Task: estimate the MACE-MPA-0 (machine-learned potential) result for Au4In2Sn3BiSb2 (space group I-42m) (remark: without LO-TO splitting).
Answer: highest zone-center phonon frequency 131 cm-1

As measured, Au3Cu (Pm-3m) has a band gap of 0 eV (ordered L1_2, metallic, no gap).
Q: What does GGA-PBEsol give for Au3Cu (space group Pm-3m)?
A: The calculated band gap is 0.00 eV.

Task: estimate the rVV10 result for CS2 (space group C2/c).
Answer: volume 25.4 Å³/atom

Task: estimate the PET-OMAD-S (machine-learned potential) result for ScInS2 (space group P63/mmc) (-4.5% (0001) biaxial strain).
Answer: volume 20.0 Å³/atom